Simulation summary

## K2Li2HfTe4 in C2/m, No. 12
HISS results
remark: without LO-TO splitting
highest optical phonon frequency at Γ: 377 cm-1

## LiZnGe in P63/mmc
PET-OMAD-S (machine-learned potential) results
remark: without LO-TO splitting
highest optical phonon frequency at Γ: 347 cm-1

## 2H-LiTaSe2
optB88-vdW results
remark: without LO-TO splitting
highest optical phonon frequency at Γ: 412 cm-1

## Sn3Ge12Pb in P3m1, No. 156
MACE-MPA-0 (machine-learned potential) results
remark: without LO-TO splitting
highest optical phonon frequency at Γ: 250 cm-1

## Nb2MoIr in Fm-3m, No. 225
SOGGA11 results
remark: without LO-TO splitting
highest optical phonon frequency at Γ: 187 cm-1

## V3Co2 in C2/c, No. 15
DFT (PBEsol) results
remark: without LO-TO splitting
highest optical phonon frequency at Γ: 305 cm-1

## ScKSnS4 in Imma
PET-OMat-S (machine-learned potential) results
remark: without LO-TO splitting
highest optical phonon frequency at Γ: 314 cm-1

## Nb8Rh in Fmmm, No. 69
MACE-MPA-0 (machine-learned potential) results
remark: without LO-TO splitting
highest optical phonon frequency at Γ: 214 cm-1